DFT results

With optB88-vdW//rev-vdW-DF2, we obtain for the reaction CH3C(CH2)OH* → CH3C(CH)OH* + H* on Si-terminated CoSi2(111) (remark: the same calculation in rev-vdW-DF2 missed its lab check) a reaction barrier measured from the adsorbed reactant of 0.62 eV and an ETS − E(gas-phase reactant) of -0.19 eV.
Calculations on COOH* → COH* + O* on Cu(111) with optB88-vdW//rev-vdW-DF2 (remark: the same calculation in rev-vdW-DF2 missed its lab check; probably too high; only an estimate, as no saddle converged) yield a reaction barrier measured from the adsorbed reactant of 2.20 eV.